{"compound": "La6CoIrIn2", "space_group": "I4/mmm", "method": "r2SCAN meta-GGA", "bandwidth of hyperbolic dispersion [eV]": 0.00, "mean imaginary part of the interband dielectric function from 800 to 2500 nm": 36}
{"compound": "Y3Ag", "space_group": "P4/mmm", "method": "r2SCAN meta-GGA", "bandwidth of hyperbolic dispersion [eV]": 0.00, "mean imaginary part of the interband dielectric function from 800 to 2500 nm": 26}